Simulation summary

Formula & Space group & Method & Result \\
\hline
RbBeP & Pnma & r2SCAN+rVV10 & quadrupole coupling size (Be) 1.15 MHz; highest NQR line (Be) 0.577 MHz; field gradient Vzz (P) 2.14 ×10²¹ V/m²; field gradient's asymmetry (P) 0.13 \\
BaAu2Zn & Pnma & r2SCAN meta-GGA & quadrupole coupling size (Zn) 20.4 MHz; highest NQR line (Zn) 6.09 MHz \\
rhombohedral CrMnFeAl & #160 & r2SCAN meta-GGA & quadrupole coupling size (Mn) 8.89 MHz; highest NQR line (Mn) 2.67 MHz; field gradient Vzz (Fe) 3.10 ×10²¹ V/m²; field gradient's asymmetry (Fe) 0.00; field gradient Vzz (Al) 0.36 ×10²¹ V/m²; field gradient's asymmetry (Al) 0.00 \\
orthorhombic Cr$_2$RuRh & #59 & r2SCAN meta-GGA & quadrupole coupling size (Ru) 24.4 MHz; highest NQR line (Ru) 6.73 MHz; field gradient Vzz (Rh) -2.86 ×10²¹ V/m²; field gradient's asymmetry (Rh) 0.38 \\
rhombohedral MnSc$_6$O$_{12}$ & #148 & r2SCAN+U & quadrupole coupling size (Sc) 9.10 MHz; highest NQR line (Sc) 1.92 MHz \\
tetragonal MnPt$_2$Zn & #139 & r2SCAN meta-GGA & quadrupole coupling size (Zn) 4.12 MHz; highest NQR line (Zn) 1.24 MHz \\
Sc3VO & P4/mmm & r2SCAN meta-GGA & quadrupole coupling size (O) 1.69 MHz; highest NQR line (O) 0.508 MHz \\
cubic Zn$_4$As$_2$P & #227 & r2SCAN meta-GGA & quadrupole coupling size (As) 59.6 MHz; highest NQR line (As) 29.8 MHz; field gradient Vzz (P) 0.00 ×10²¹ V/m² \\
glaserite K$_{1.5}$Na$_{0.5}$SO$_4$ & - & r2SCAN meta-GGA & quadrupole coupling size (S) 2.55 MHz; highest NQR line (S) 1.27 MHz \\
C11H11ClN2O6S & P-1 & r2SCAN+rVV10 & quadrupole coupling size (Cl) 1.86 MHz; highest NQR line (Cl) 0.932 MHz \\
ScZn2Si & P4/mmm & r2SCAN meta-GGA & quadrupole coupling size (Zn) 7.90 MHz; highest NQR line (Zn) 2.19 MHz; field gradient Vzz (Si) 5.34 ×10²¹ V/m²; field gradient's asymmetry (Si) 0.00 \\
triclinic CuFe$_2$H$_2$As$_2$O$_{10}$ & #2 & r2SCAN+U & quadrupole coupling size (As) 80.4 MHz; highest NQR line (As) 40.5 MHz \\